DFT results

anatase IrO2 in I41/amd, no. 141, neutral interstitial Ir, supercell of 30 atoms, under oxygen-rich conditions by r2SCAN+D3(BJ)-ATM (remark: doubtful: it includes the strain energy of another functional's geometry) -> energy of formation 5.58 eV